At the HSE06 ΔSCF on r2SCAN+rVV10 geometries level, a surface Si atom (bonded to 3 Si, and to Hf of the adsorbate; 0.2 Å below the adsorbate-free surface's top heavy atom) beside intact adsorbed HfCp(NMe2)3 on bare Si(100) in the p(2×2) buckled-dimer reconstruction (coverage 0.85 per nm²) (remark: its lab check passed, but had no case like this; partly dissociated, with a bond stretched by over 18%) shows a core-level Si 2p3/2 binding energy (from the vacuum level of the adsorbate-free surface, calibrated to one measured line) of 103.63 eV and a core-level Si 2p3/2 binding-energy shift (relative to the substrate's own line) of -0.66 eV.